{"compound": "bare Mo(110)", "system": "N atom (in C2H6N; bonded to 2 C, and to 2 Mo of the surface) of the adsorbed product of the step Ti(NMe2)4 → Ti(NMe2)3* + NMe2*, coverage 0.89 per nm²", "method": "PBEsol ΔSCF on r2SCAN+rVV10 geometries", "remark": "not checked against measurements; the product may have lower forms", "XPS chemical shift of N 1s relative to nitrogen bonded to 2 C and Ti in gaseous tetrakis(dimethylamido)titanium, corrected by adding the adsorbate-free substrate's work function [eV]": 0.43}